[HSE06+rVV10 on r2SCAN+rVV10 geometries] Al adatom on free-standing 1H-WS2 monolayer with a WS_3 vacancy cut from the upper face, one W removed with three of its S neighbours (remark: not checked against measurements; leaving the opening costs more): penetration barrier from above, relative to the landing site = 1.63 eV, energy barrier for penetration through the sheet from below, measured from the landing site = 0.00 eV
[rev-vdW-DF2 on r2SCAN+rVV10 geometries] one Ag atom on free-standing monolayer 1H-MoS2 with two neighbouring empty S columns (remark: not checked against measurements): activation energy for penetration of the sheet from the site where it lands = 3.02 eV
[r2SCAN+rVV10] one Ga atom on free-standing monolayer 1T-SnS2 with two S vacancies, one in each face and as close as they can be (remark: not checked against measurements; may not be converged): activation energy for penetration of the sheet from the site where it lands = 0.49 eV
[HSE06+rVV10 on r2SCAN+rVV10 geometries] one V atom on free-standing monolayer 1T-ZrS2 with one S vacancy in the upper face (remark: not checked against measurements; assumes that the spin changes freely): penetration barrier from above, relative to the landing site = 1.77 eV, energy barrier for penetration through the sheet from below, measured from the landing site = 2.09 eV
[rev-vdW-DF2 on r2SCAN+rVV10 geometries] Na adatom on free-standing O-doped 1H-MoS2 monolayer (one upper-face S replaced by O) (remark: not checked against measurements): penetration barrier from above, relative to the landing site = 7.64 eV, energy barrier for penetration through the sheet from below, measured from the landing site = 7.25 eV
[RPBE on r2SCAN+rVV10 geometries] one Pd atom on free-standing monolayer 1H-MoS2 with one Mo vacancy (remark: not checked against measurements; a trap on the path costs more to leave; leaving the opening costs more): activation energy for penetration of the sheet from the site where it lands = 0.01 eV
[HSE06+rVV10 on r2SCAN+rVV10 geometries] one Nb atom on suspended single-layer 1H-WS2 with two adjacent S2 double vacancies, each an empty column (remark: not checked against measurements; leaving the opening costs more): activation energy for penetration of the sheet from the site where it lands = 2.71 eV
[rev-vdW-DF2 on r2SCAN+rVV10 geometries] single Al atom on Se-deficient freestanding monolayer InSe, one Se atom removed from the top surface (remark: not checked against measurements; a trap on the path costs more to leave; from below, a trap on the path costs more to leave): penetration barrier from above, relative to the landing site = 0.88 eV, energy barrier for penetration through the sheet from below, measured from the landing site = 0.92 eV
[r2SCAN+rVV10] Ta single atom + 2 V_S (adjacent, both top layer) in free-standing 1H-WS2 monolayer (remark: not checked against measurements; from below, a trap on the path costs more to leave; the highest hop lies on one face, not in the crossing; assumes that the spin changes freely): penetration barrier from above, relative to the landing site = 4.44 eV, energy barrier for penetration through the sheet from below, measured from the landing site = 1.09 eV
[HSE06+rVV10 on r2SCAN+rVV10 geometries] single Ag atom on free-standing graphene with a V_C monovacancy, 4% biaxial tensile strain (remark: not checked against measurements; leaving the opening costs more): activation energy for penetration of the sheet from the site where it lands = 1.71 eV
[HSE06+rVV10 on r2SCAN+rVV10 geometries] isolated Pb atom on a suspended pristine 1T-PtSe2 monolayer (remark: not checked against measurements): activation energy for penetration of the sheet from the site where it lands = 2.83 eV, energy barrier for passing through the monolayer from its lowest-energy site = 3.26 eV
[RPBE on r2SCAN+rVV10 geometries] one Sn atom on a free-standing 1H-MoS2 monolayer with a top-bottom S vacancy pair at the closest possible separation (remark: not checked against measurements; the top is a crossing of two electronic states; assumes that the spin changes freely): activation energy for penetration of the sheet from the site where it lands = 4.18 eV
[HSE06+rVV10 on r2SCAN+rVV10 geometries] one Nb atom on a substrate-free 1H-WSe2 single layer with an isolated Se vacancy in the upper atomic plane of Se (remark: not checked against measurements; the top is a crossing of two electronic states; from below, a trap on the path costs more to leave; assumes that the spin changes freely): penetration barrier from above, relative to the landing site = 4.11 eV, energy barrier for penetration through the sheet from below, measured from the landing site = 1.40 eV
[r2SCAN+rVV10] one Cr atom on free-standing monolayer 1T-PtS2 with two S vacancies, one in each face and as close as they can be (remark: not checked against measurements; may not be converged; the empty opening is metastable; a trap on the path costs more to leave; the highest hop lies on one face, not in the crossing; leaving the opening costs more): activation energy for penetration of the sheet from the site where it lands = 0.36 eV
[HSE06+rVV10 on r2SCAN+rVV10 geometries] lone tantalum atom on a free-standing one-layer 1T-TiS2 membrane with one missing S atom in the top face (remark: not checked against measurements; the atom pulls one of the sheet's from its place; a trap on the path costs more to leave; from below, a trap on the path costs more to leave; assumes that the spin changes freely): penetration barrier from above, relative to the landing site = 1.10 eV, energy barrier for penetration through the sheet from below, measured from the landing site = 0.65 eV
[rev-vdW-DF2 on r2SCAN+rVV10 geometries] one Ni atom on a substrate-free 1H-MoS2 single layer with an isolated S vacancy in the upper atomic plane of S (remark: not checked against measurements): penetration barrier from above, relative to the landing site = 4.05 eV, energy barrier for penetration through the sheet from below, measured from the landing site = 3.06 eV
[rev-vdW-DF2 on r2SCAN+rVV10 geometries] one V atom on suspended single-layer 1H-MoS2 with a vacancy cluster of one Mo plus three nearest-neighbour S atoms, cut from the top face (remark: not checked against measurements; the top is a crossing of two electronic states; leaving the opening costs more): penetration barrier from above, relative to the landing site = 0.12 eV, energy barrier for penetration through the sheet from below, measured from the landing site = 0.40 eV
[HSE06+rVV10 on r2SCAN+rVV10 geometries] one Sn atom on free-standing monolayer h-BN with a six-atom hole (one ring) (remark: not checked against measurements; leaving the opening costs more; this method shows no barrier at that structure): activation energy for penetration of the sheet from the site where it lands = -0.02 eV
[rev-vdW-DF2 on r2SCAN+rVV10 geometries] single Ru adatom on free-standing pristine monolayer 1H-MoS2 under 6% biaxial tensile strain (remark: not checked against measurements; may not be converged; a trap on the path costs more to leave; assumes that the spin changes freely): activation energy for penetration of the sheet from the site where it lands = 0.23 eV
[HSE06+rVV10 on r2SCAN+rVV10 geometries] single Fe atom on Se-deficient freestanding monolayer GaSe, one Se atom removed from the top surface (remark: not checked against measurements; a trap on the path costs more to leave; from below, a trap on the path costs more to leave; leaving the opening costs more): penetration barrier from above, relative to the landing site = 1.30 eV, energy barrier for penetration through the sheet from below, measured from the landing site = 0.00 eV
[r2SCAN+rVV10 on rev-vdW-DF2 geometries] one Ru atom on free-standing monolayer 1H-NbS2 with two S vacancies, one in each face and as close as they can be (remark: not checked against measurements; assumes that the spin changes freely; noisy, as this method makes the sheet falsely magnetic): activation energy for penetration of the sheet from the site where it lands = 1.98 eV
[HSE06+rVV10 on r2SCAN+rVV10 geometries] one Na atom on suspended single-layer 1H-MoSe2 with two adjacent Se2 double vacancies, each an empty column (remark: not checked against measurements): activation energy for penetration of the sheet from the site where it lands = 1.59 eV
[rev-vdW-DF2] one Al atom on free-standing monolayer 1H-TaS2 with two S vacancies, one in each face and as close as they can be (remark: not checked against measurements): activation energy for penetration of the sheet from the site where it lands = 1.99 eV
[r2SCAN+rVV10] one W atom on a free-standing 1H-MoS2 monolayer with a top-bottom S vacancy pair at the closest possible separation (remark: not checked against measurements; leaving the opening costs more): activation energy for penetration of the sheet from the site where it lands = 2.85 eV